DFT results

[DFT-PBE] rutile-type CrO₂(100), d_slab = 8.9 Å: work function φ = 6.12 eV
[HSE06@PBE] Sr2SeS [P4/mmm], (110) surface, 9.3 Å film: computed band gap Eg = 3.48 eV
[rSCAN] InAl₃C₃ [P6̄m2, #187], nitrogen atom occupying a carbon lattice site (4-fold site), 8.33% N substitution: DOS within ~0.4 eV of EF = 0.187 states/eV per atom
[DFT (r2SCAN)] Ge₂Si [Pm, #6], arsenic atom occupying a germanium lattice site (site 7 of 8), on 1 of 16 sublattice sites: a = 5.559 Å, b-axis length = 3.989 Å, c-axis lattice parameter = 11.81 Å, ⟨dNN⟩ (dopant site, 4-fold coordination) = 2.463 Å, relative change in mean atomic volume = 0.330 %
[DFT-PBEsol] ordered Mg₀.₆Zn₀.₄O [R3̄m, #166], fluorine atom occupying an oxygen lattice site (next to 6 Mg), 20% F substitution: ⟨dNN⟩ (dopant site, 6-fold coordination) = 2.390 Å, relative change in mean atomic volume = 24.92 %
[DFT-PBE] Pb₃SSe₂(001) [Immm, #71], d_slab = 13.0 Å: specific surface energy = 0.27 J m-2
[PET-OMat-S (machine-learned potential)] ordered Sn₀.₅Ge₁.₅SiN₄ [Pm, #6], neutral missing nitrogen atom (site 1 of 8), 28-atom supercell, referenced to the pure elements: formation enthalpy = 3.56 eV
[DFT-PBE] NaY2ScS4 [C2/m]: formation enthalpy = -1.90 eV atom⁻¹
[DFT-PBEsol] GaAl4As5 [I-4]: longitudinal wave speed cL in a polycrystal = 5.596 km/s, polycrystalline transverse sound velocity = 3.153 km/s, elastic-constant Debye temperature TD = 367.3 K
[PET-MAD-S 1.6 (machine-learned potential)] ordered Sc₀.₈In₀.₂N [R3̄m, #166], neutral missing nitrogen atom (site 1 of 3), 30-atom supercell, referenced to the pure elements: formation enthalpy = 4.43 eV
[DFT (r2SCAN)] tetragonal perovskite PbTiO₃, indium atom occupying a lead lattice site, 25% In substitution: a = 3.837 Å, c-axis lattice parameter = 4.470 Å, ⟨dNN⟩ (dopant site, 8-fold coordination) = 2.589 Å, relative change in mean atomic volume = 0.891 %
[DFT-PBE] ordered Mg₀.₅Hg₀.₅S [R3m, #160]: volume per atom = 24.9 A^3/atom
[SevenNet-0+D3(BJ) (machine-learned potential)] ordered In₀.₄Al₀.₆Sb₀.₄As₀.₆ [Cm, #8], tellurium atom occupying an antimony lattice site (next to 1 Al and 3 In), on 1 of 6 sublattice sites: ΔE_sub = -0.40 eV
[PBE+D3(BJ)] ordered AlP₀.₅As₀.₅(112̄0) [P3m1, #156], d_slab = 9.9 Å: electron affinity χ = 3.89 eV
[DFT-PBEsol] MgO [Fm3̄m, #225], indium atom occupying a magnesium lattice site, on 1 of 16 sublattice sites: ΔE_sub = 5.56 eV
[DFT-PBE] ordered In₀.₅Ga₀.₅As₀.₇₅Sb₀.₂₅ [Amm2, #38], lead atom occupying an indium lattice site, 12.5% Pb substitution: computed highest occupied to lowest unoccupied eigenvalue gap = 0.000 eV